CaY2Ti2O7 (Cm)
functional: r2SCAN+U
net magnetization: 0.1 Bohr magnetons per atom